HSE06 run on hexagonal La2O3 (P-3m1), Si-vacancy pair (Si_La–V_O), charge 0, spin 1/2, on the O site with 4 La at a mean 2.39 Å, about Cs symmetry, nucleus: La with 7 O at 2.33 to 2.77 Å, 3.85 Å from the atom with the most spin, mean of 2 alike (remark: hardly checked against measurements for such a metal; this charge is never the stable one; the orbital term is left out, and may be large; the isotropic part lacks core polarization) finished: isotropic hyperfine constant a_iso of ¹³⁹La = 16.6 MHz, lanthanum-139 axial hyperfine parameter b (with A∥ = a + 2b) = -0.37 MHz